Simulation summary

crystal & symmetry & theory & result & measured \\
\hline
USiO4 & I41/amd & r²SCAN+U & mass density 7.14 g/cm3; formation energy ΔE$_{cp}$ relative to the most competing phases -12 meV/atom & density 7.155 g/cm³ (coffinite (zircon type), 298 K, X-ray diffraction) \\
YAgGe & P$\bar{6}$2m, No. 189 & r2SCAN & mass density 7.22 g/cm3; formation energy ΔE$_{cp}$ relative to the most competing phases -69 meV/atom; cohesion energy 4.34 eV atom⁻¹; density of states at the Fermi energy 0.10 per eV per atom & - \\